Simulation summary

crystal	space group	system	theory	remark	result
HfZrO4	Pc	C on O's site next to interstitial H, polar orthorhombic phase, Hf and Zr in alternate (001) planes, charge -1, at a 4-fold site of O, C1 symmetry	DFT-r2SCAN	-	length of the defect's C-H bond 1.097 Å; total magnetic moment (spin contribution) 0 Bohr magnetons
intermetallic CuAl	No. 12	(001) surface plane, outer planes as cut: Al/Al/Al/Cu at depths of 0.0/0.2/0.4/1.7 Å, axes: 12.1 × 4.1 × 6.9 Å	rev-vdW-DF2	not checked against measurements	specific surface energy (at mid-range chemical potentials) 1.50 J/m2; specific surface energy (Al-poor limit) 1.59 J/m2; specific surface energy (Al-rich limit) 1.41 J/m2
gas-phase reaction ZnMe(OAc) → ZnMe + OAc	-	-	PBE0-D3(BJ)	not checked against measurements	reaction enthalpy for bond cleavage at 298 K 418.4 kJ/mol; molar reaction entropy Δ_rS_m at 298 K and 1 bar 153 J/(mol K)
CH2CHCH adsorbed on CoAl(110) exposing both Al and Co atoms	-	-	rev-vdW-DF2	-	smallest bond length between C of the adsorbate and Co of the surface 1.89 Å; smallest bond length between C of the adsorbate and Al of the surface 2.21 Å; maximum C-H bond length within the adsorbate 1.12 Å; largest C-C bond length inside the adsorbate 1.46 Å
bare Ru(0001) surface	-	reaction [C6H15O3Si]* + HfCl4 → Cl* + [C6H15O3Si]HfCl3* at a full inhibitor layer of trimethoxy(propyl)silane (bound by Si(nPr)(OMe)3 → SiC6H15O3* + ½ H2; 1.9 per nm²), surface cell area 1.57 nm²	r2SCAN+rVV10	not checked against measurements; other bonds change too	adsorbed-product state energy with respect to the isolated reactants -1.21 eV
silyl-transfer reaction TiCl4 + Si2Cl6 → Ti(SiCl3)Cl3 + SiCl4 in the gas phase	-	-	CCSD(T)//ωB97X-D3(BJ)	not checked against measurements	molar reaction enthalpy ΔrH at T = 298 K 64.4 kJ/mol
amorphous In-Ga-Zn-O (In:Ga:Zn = 2:1:1)	-	O atom (neighbours Ga at 1.88 Å (which has 3 O), Zn at 2.06 Å (4 O), Zn at 2.09 Å (4 O), In at 2.30 Å (5 O); 2.35 Å from the defect) at an O vacancy (charge +1; the missing O was bonded to 1 In, 1 Ga and 1 Zn; nearest metals Ga at 1.7 Å, In at 1.9 Å, Zn at 2.0 Å, Ga at 3.2 Å and Zn at 3.5 Å)	LAK on r2SCAN geometries	not checked against measurements; a learned potential made the glass; this form is never the stable one in HSE06	A_iso(¹⁷O) -67.9 MHz; ¹⁷O hyperfine tensor eigenvalue closest to zero -55.2 MHz; principal ¹⁷O hyperfine coupling constant of intermediate magnitude -55.6 MHz; ¹⁷O hyperfine coupling Azz (largest-magnitude principal value) -93.0 MHz
alpha-quartz silica	-	C incorporated on the Si sublattice adjacent to interstitial H, charge state +1	DFT-r2SCAN	such values missed their lab check	O 1s BE(defective) − BE(pristine), initial state only, single atom, higher-valued of 2 kinds of site at 3.7 Å from the defect centre 1.11 eV; initial-state chemical shift of the oxygen 1s binding energy for one atom 3.8 Å from the centre of the defect, referenced to the perfect lattice 0.74 eV; initial-state chemical shift of the silicon 2p binding energy for one atom 4.0 Å from the centre of the defect, referenced to the perfect lattice 0.70 eV; initial-state chemical shift of the oxygen 1s binding energy for one atom 4.3 Å from the centre of the defect, referenced to the perfect lattice 0.84 eV
isolated Mn⁰–Tl⁰ atom pair	-	lowest-energy state found, classical scattering from the repulsive branch, Tl incident on Mn at rest, as a function of laboratory energy	scalar-relativistic r2SCAN	not checked against measurements	cross-section for nuclear stopping at an energy of 472 eV 757 eV Å²; cross-section for nuclear stopping at an energy of 1416 eV 1400 eV Å²; cross-section for nuclear stopping at an energy of 4720 eV 2570 eV Å²; cross-section for nuclear stopping at an energy of 14161 eV 4250 eV Å²
AlN, layered hexagonal, buckling suppressed by constraint, cation-site dopants Zn (25%) and Si (25%)	-	zero stress, one Al24Zn12Si12N48 special quasirandom structure (SQS)	DFT-r2SCAN	not checked against measurements	a 3.271 Å; cell length c 4.278 Å
amorphous Al2O3 with 7.2 OH per nm²	-	bis(dimethylamino)dimethylsilane adsorbed, 1.11 nm² cell, gas at 10 Pa	transition-state theory on r2SCAN+rVV10	not checked against measurements; one patch of a glass that a learned potential made; the slab has a lower form	log10 θeq of the intact molecule at 250 °C, neglecting reactions -4.6
Cs2Cu5Se4 (cesium copper selenide)	No. 63	r2SCAN cell and atomic positions, with b > c > a	r2SCAN + SOC + Boltzmann transport with a constant mean free path	the same calculation in r2SCAN missed its lab check; a component's sign depends on the scattering that is assumed; so anisotropic that a polycrystal's value can lie far from the mean; numerically unsure, as it hardly conducts in one direction	ordinary low-field Hall coefficient RH for B ∥ a at 295 K (negative for electrons) 151 ×10⁻¹⁰ m³/C; low-field Hall coefficient R0 for H ∥ b at T = 295 K 14.9 ×10⁻¹⁰ m³/C; low-field ordinary Hall coeff. (295 K, B ∥ c, n-type negative) 14.5 ×10⁻¹⁰ m³/C; direction-averaged ordinary low-field Hall coefficient RH at 295 K (negative for electrons) 60.2 ×10⁻¹⁰ m³/C
polar orthorhombic (Pca21) Hf0.5Zr0.5O2 with Ta on 3.12% of the cation sites and N on 1.56% of the anion sites	-	zero pressure, single Zr16Hf15TaO63N SQS realization, uniform (no nucleation or domain walls) switching through the tetragonal phase	HSE06 on r2SCAN+rVV10 geometries	not checked against measurements	ΔEsw (switching barrier) 57.9 meV per formula unit
amorphous HfO2 with 6.7 OH per nm²	-	reaction O-H* + HfCp2Me2 → O-Hf(C5H5)Me2* + CpH (HfCp2Me2 = bis(cyclopentadienyl)dimethylhafnium) at a full inhibitor layer of acetylacetone (enol) (bound by Hacac + OH* → C5H7O2* + H2O; 3.3 per nm²), less one molecule per cell,, 1.19 nm² cell	ωB97M-V//r2SCAN+rVV10	not checked against measurements; from a constrained structure, not a true saddle; one patch of a glass that a learned potential made	transition-state level, with the zero of energy at the separated reactants 3.61 eV; reaction barrier from the adsorbed state 4.34 eV; transition-state energy difference between the inhibited and uninhibited surfaces (inhibited − uninhibited, each at its best site) 3.57 eV
ferroelectric LiTaO3	R3c	interstitial P, with the pure elements as reservoirs	DFT-HSE06	a lower state may be missing; not checked against measurements	E_form at the VBM (q = +3) -7.96 eV; E_form at the VBM (q = -1) 9.31 eV; E_form at the VBM (q = -3) 18.74 eV
SiH2(NHtBu)2 adsorbed on fluorinated wurtzite ZnO(10-10), with 11.9 F per nm²	-	coverage 0.50 per nm², intact	r2SCAN+rVV10	the surface is metastable, as it has a lower form; a bond of the surface opens	energy cost of deforming the surface to its adsorbed geometry 1.23 eV; ΔE_def of the adsorbate 0.49 eV; adsorbate-surface interaction energy E_int at the adsorbed geometry -3.50 eV; Ec^nl contribution to E_ads -0.71 eV
amorphous HfO2 on amorphous InGaZn4O7	-	O atom (bonded to 1 Ga at 1.83 Å, 2 Zn at 2.02 to 2.17 Å and 1 In at 2.24 Å; 6.6 Å into the amorphous InGaZn4O7 from the interface) in a stack	HSE06 ΔSCF	atoms' shifts narrowly missed their lab check; one small model of the interface	O 1s BE shift (reference: mean peak position inside the amorphous InGaZn4O7 film) 0.19 eV
melt-quenched amorphous InGaZnO4 (quench rate 270 K/ps)	-	In atom (bonded to 5 O; 2.20 Å from the defect) at an O vacancy holding one H (charge -1; as H on metal; the missing O was bonded to 1 In, 1 Ga and 2 Zn; nearest metals Ga at 1.9 Å, In at 2.2 Å, Zn at 2.2 Å, Zn at 2.7 Å and Zn at 3.6 Å)	DFT-r2SCAN	not checked against measurements; a learned potential made the glass; it may ionize in a larger cell; metals trap two of the electrons, and in HSE06 such forms are almost never as stable as charge +1; without the cell's charged background, about 0.2 eV higher per unit of positive charge; with the core hole its sign may differ	initial-state In 1s core-level shift (CLS) from the mean In binding energy in the defect-free film 0.31 eV; defect-induced initial-state shift in the In 1s binding energy of the same atom 0.16 eV
the transition state of the gas-phase protolysis Ru(EtCp)2 + N2H4 → Ru(NH2NH)(EtCp) + EtCpH	-	singlet path; EtCpH: 1-ethylcyclopentadiene	ωB97X-D3(BJ)	-	imag. freq. (abs. value) 1559 cm-1; Hirshfeld partial charge summed over the first reactant's atoms -0.15 e
amorphous In-Ga-Zn-O (In:Ga:Zn = 1:1:4)	-	H atom (neighbours Zn at 1.67 Å (which has 3 O), Zn at 1.74 Å (4 O); nearest O at 2.59 and 2.69 Å) at interstitial H (charge -1; as H on metal; nearest metals Zn at 1.7 Å, Zn at 1.7 Å, In at 2.8 Å, Ga at 3.0 Å and Zn at 3.4 Å)	LAK on r2SCAN geometries	such values missed their lab check, which had only other elements; a learned potential made the glass; usually not the lowest form at this charge	²H quadrupolar coupling constant (C_Q) 0.052 MHz; quadrupolar asymmetry parameter ηQ 0.40
polar orthorhombic (Pca21) ZrO2 with Mg on 3.12% of the cation sites and compensating vacancies on 1.56% of the O sites	-	(111) film at -2% biaxial strain, one quasi-random Zr31MgO63 cell, uniform polarization reversal through the tetragonal structure	DFT-r2SCAN	not checked against measurements; probably an upper bound	ΔEsw (switching barrier) 25.5 meV per formula unit
rhenium	No. 194	substitutional Rh solute on the Re site at the (0001) deformation fault (I2)	DFT-r2SCAN	-	Bader charge of Rh at the site nearest the fault plane -0.49 e; distance between rhodium and its closest atom, for Rh on the site nearest the fault plane 2.73 Å; Q_Bader(Rh), far from the fault -0.49 e; distance between Rh and its closest neighboring atom, far from the fault 2.717 Å; ΔV_rel at a site remote from the fault plane -1.4 Å3
indium gallium oxide (amorphous, 3 In per 1 Ga)	-	O atom (bonded to 4 In at 2.12 to 2.28 Å), defect-free quenched configuration #3	LAK on r2SCAN geometries	such values missed their lab check; a learned potential made the glass	¹⁷O quadrupole coupling constant (C_Q) -1.89 MHz
cyclo[C(CH3)(SiH)CHCHCHCH] on Si-terminated PtSi(011) (axes b < a < c)	-	-	RPBE//rev-vdW-DF2	the same calculation in rev-vdW-DF2 missed its lab check	formation energy (gas-phase references: CH4, SiH4, H2) 6.92 eV
a Si dangling bond (backed by three O) with added H near the interface of nitrided SiO2 on Si(001)	-	5.9 Å into the amorphous SiO2 from interface 1	DFT-r2SCAN	one site in one model; this method missed its lab check	length of the Si-H bond, charge 0 1.458 Å; harmonic Si-H stretch wavenumber, charge state 0 2377 cm-1; anharmonic Si–H stretching frequency, charge state 0 2323 cm-1; harmonic ω(Si-D) at charge state 0 1711 cm-1; anharmonically corrected Si-D stretch wavenumber for charge state 0 1682 cm-1
B/P co-doped amorphous silica (3 B and 2 P per 14 Si, Si28B6P4O75 supercell)	-	one Xe atom, lowest-energy site in one cell, centered 2.97 Å from the nearest atom of the pristine glass, shortest contact Xe–O 3.24 Å	rev-vdW-DF2 on r2SCAN+rVV10 geometries	not checked against measurements; the glass is a bond-switching model	energy of solution from the gas phase (negative if energetically favourable) -0.22 eV
NH2/NH-terminated β-Si3N4(0001) (6.0 NH2 nm⁻², 6.0 NH nm⁻²)	-	reaction N-GaMe2* + NH3 → N-GaMe(NH2)* + CH4 (co-reactant's ligand exchange; following N-H* + GaMe3 → N-GaMe2* + CH4; the grafted Ga is bonded to one N and one NH2 of the surface), 1.50 nm² supercell	transition-state theory on ωB97M-V//r2SCAN+rVV10 with a CCSD(T) cluster correction	r2SCAN+rVV10 missed its lab check on barriers	log10 k (s⁻¹) for barrier crossing from the adsorbed state, 300 °C -0.4; log10 k (s⁻¹) for barrier crossing from the adsorbed state, 400 °C 1.8
monoclinic (P21/c) ZrO2 with Y on 3.12% of the cation sites, Ga on 3.12% of the cation sites and compensating vacancies on 1.56% of the O sites	-	stress-free, one quasi-random Zr30YGaO63 cell	DFT-PBEsol	not checked against measurements	min(apc, bpc, cpc) 5.138 Å; intermediate pseudocubic lattice parameter 5.203 Å; length of the longest pseudocubic cell edge 5.306 Å
N vacancy close to the GaN(1-100)/SiO2 interface	-	GaN side of interface 2, depth 6.2 Å, 4 Ga first neighbours	DFT-HSE06	one site in one model; shallow levels aren't counted	equilibrium trap charge state with the Fermi level at Ev of GaN 3 e; q (EF at GaN CBM) -1 e
Si-terminated C40 TaSi2(10-11) with a flat, clean surface	-	as-cut d12 = 0.67 Å, second layer (Si), 1x1 surface unit cell	PBEsol + SOC + Boltzmann transport	the same calculation in r2SCAN missed its lab check on pure metals; a lower electronic state was found but not used	1 - p (0 for a specular surface) 0.529; direction-averaged (ρ − ρ_bulk)·d per surface of a thick film 21.37 μΩ cm nm; one surface's contribution to (ρ − ρ0)d in a thick film with current along [1-210] 15.41 μΩ cm nm; one surface's contribution to (ρ − ρ0)d in a thick film with current along [10-1-2] 27.33 μΩ cm nm; diffuse fraction (1 − p) for the unrelaxed atomic positions, 0 for mirror-like reflection 0.556; excess resistivity × film thickness per surface, thick-film limit, assuming completely diffuse surface scattering 40.36 μΩ cm nm
SnBr2⁺ + Br + 2e⁻ channel in electron ionization of gaseous SnBr3	-	-	B2GP-PLYP-D3(BJ)//ωB97X-D3(BJ)	not checked against measurements	0 K thermochemical threshold energy 10.87 eV
Cl-terminated Si(100)-(2×1) (one Cl per dimer atom)	-	Cl atom (bonded to Si of the surface; Cl-surface Si 2.07 Å) of reacted Cl2 (split into 2 × Cl (on Si)), adsorbed at an areal density of 0.85/nm²	HSE06 ΔSCF on r2SCAN+rVV10 geometries	other products may be lower	Cl 2p3/2 binding energy (referenced to the vacuum level of the adsorbate-free surface, calibrated to one measured line) 204.95 eV